Calculated properties

* Mn2SiO4 [R-3], (11-20) surface: r²SCAN surface energy σ 1.06 J/m²
* cubic HfZn$_{3}$ [Fm$\bar{3}$m, No. 225], (110) surface plane: r²SCAN electron work function 4.15 eV